Calculated properties

bare (110)-oriented Mo, band of the in-plane vibration of H bonded to three Mo (the lower in wavenumber of 2 such; one mode per cell) at the reacting site after the step aniline → NHPh* + H* (aniline dissociates at a bond to H), cell covering 1.1 square nanometres; r2SCAN+rVV10 (remark: such values missed their lab check in r2SCAN+rVV10; the product may have lower forms); harmonic wavenumber: 790 cm-1; harmonic wavenumber with D in place of H: 561 cm-1